At the DFT-HSE06 level, NiSO3·5H2O (#1) shows a theoretical electronic band gap of 4.75 eV.
According to DFT-r2SCAN, Ag22Cd14Zn8S9 (#115) has a theoretical electronic band gap of 0.00 eV.
According to r²SCAN+rVV10, Ti3Cu3Sb4 (#156) has a theoretical electronic band gap of 0.00 eV.
At the DFT-r2SCAN level, LaCuSeS (#59) shows a theoretical electronic band gap of 0.00 eV.
At the DFT-HSE06 level, Ag2TaSbO6 (Imm2) shows a theoretical electronic band gap of 2.23 eV.
At the DFT-HSE06 level, Mg2AsBr (#122) shows a theoretical electronic band gap of 2.26 eV.
At the DFT-r2SCAN level, Y2MoN4 (#14) shows a theoretical electronic band gap of 2.06 eV.
According to DFT-r2SCAN, BaV2Sb2 (#6) has a theoretical electronic band gap of 0.00 eV.